{"formula": "Hf5Ga6", "sg": "Cmmm", "case": "neutral vacant Hf site (site 2 of 3), 44-atom cell, Hf-rich", "xc": "PBEsol", "formation energy [eV]": 3.28}
{"formula": "RbCdCO3F", "sg": "P-6c2", "case": "Na substituting for Rb, 1 in 6", "xc": "optB88-vdW", "remark": "doubtful: it includes the strain energy of another functional's geometry", "substitution energy E_sub [eV]": 0.82}
{"formula": "SnSi6C7", "sg": "R3", "case": "N-on-C substitution (next to 3 Si), 7.14% N", "xc": "HLE17", "calculated largest E_g near the Fermi energy [eV]": 2.318, "calculated energy of the lowest unoccupied state relative to the highest occupied state [eV]": 0.000}
{"formula": "TiVO4(010) surface", "sg": "P2_1/m", "case": "5.5 Å film", "xc": "PBEsol+SOC", "CBM depth below vacuum [eV]": 4.81}
{"formula": "Cd2Zn2SeTe3", "sg": "P-4m2", "case": "Sb-on-Te substitution (next to 2 Cd and 2 Zn), 1 in 12", "xc": "PBEsol", "calculated largest E_g near the Fermi energy [eV]": 0.450, "calculated energy of the lowest unoccupied state relative to the highest occupied state [eV]": 0.000}
{"formula": "AgTeSe4(110) surface", "sg": "P2/c", "case": "11.9 Å film", "xc": "WC", "WF [eV]": 4.87}
{"formula": "K2VBr6", "case": "film, in (111) orientation,, about 12 Å thick (on the ordered crystal's own axes)", "xc": "r2SCAN", "WF [eV]": 5.92}
{"formula": "TiTe4", "sg": "P4/mcc", "case": "(110) surface, 13.7 Å film", "xc": "r2SCAN", "⟨d_NN⟩ [Å]": 2.825, "geometric slab thickness excluding atomic radii [Å]": 13.29, "smallest interatomic separation [Å]": 2.689}